{"compound": "UIrGa", "space_group": "P-62m, #189", "method": "r²SCAN", "net spin moment [μB per atom]": 0.0, "experiment": "saturation moment per atom = 0.333 μB (Fe2P type, polycrystal, 4.2 K, spontaneous moment)"}